Calculated properties

LuGa(BO₃)₂ (R3̄, rhombohedral) by HSE06 -> calculated smallest valence-to-conduction band separation at the same k-point 7.07 eV
CoC₆H₂O₄N₂·4H₂O (P1̄, triclinic) by HSE06 -> calculated smallest valence-to-conduction band separation at the same k-point 3.13 eV
rock-salt calcium telluride by HSE06 -> calculated smallest valence-to-conduction band separation at the same k-point 3.54 eV
Ba₄Ti₃O₁₀ (Fmm2, orthorhombic) by HSE06 -> calculated smallest valence-to-conduction band separation at the same k-point 3.90 eV
Ag₂HgGeTeSe₃ (Cm, monoclinic) by HSE06 -> calculated smallest valence-to-conduction band separation at the same k-point 0.36 eV, calculated fundamental gap including spin–orbit effects 0.28 eV
CuSi₂P₃ (Cc, monoclinic) by HSE06 -> calculated smallest valence-to-conduction band separation at the same k-point 0.98 eV
CaLu₂O₄ (Pnma, orthorhombic) by HSE06 -> calculated smallest valence-to-conduction band separation at the same k-point 5.35 eV
orthorhombic bismuth chromite by HSE06 -> calculated smallest valence-to-conduction band separation at the same k-point 3.56 eV, calculated density 8.89 g/cm^3; vs experiment: BiCrO3 (perovskite, C2/c): density 8.715 g/cm³ (from unit-cell volume)
Rb₂Mg(H₂P₂O₇)₂·2H₂O (P1̄, triclinic) by HSE06 -> calculated smallest valence-to-conduction band separation at the same k-point 7.43 eV
dicalcium aluminate (Ca₂Al₂O₅) (Ima2, orthorhombic) by HSE06 -> calculated smallest valence-to-conduction band separation at the same k-point 5.30 eV
half-Heusler ZrCoBi by r²SCAN+rVV10 -> calculated smallest valence-to-conduction band separation at the same k-point 1.90 eV
CdAlSbS (R3m) by HSE06 -> calculated smallest valence-to-conduction band separation at the same k-point 1.05 eV
KC6O3NH4 (P21/c) by HSE06+D3 -> calculated smallest valence-to-conduction band separation at the same k-point 2.78 eV, calculated density 1.77 g/cm^3, energy above the convex hull of competing phases 441 meV per atom
kusachiite (copper bismuthate) by HSE06 -> calculated smallest valence-to-conduction band separation at the same k-point 3.32 eV, calculated density 8.45 g/cm^3, energy above the convex hull of competing phases -26 meV per atom; vs experiment: density 8.64 g/cm³ (kusachiite, X-ray density)
K₂PdAs₂ (Cmcm, orthorhombic) by r2SCAN -> calculated smallest valence-to-conduction band separation at the same k-point 0.97 eV
IrPS (P213) by HSE06 -> calculated smallest valence-to-conduction band separation at the same k-point 3.21 eV, calculated density 9.46 g/cm^3, energy above the convex hull of competing phases 13 meV per atom; vs experiment: IrPS (pyrite type): density 9.4 g/cm³ (298 K, X-ray density)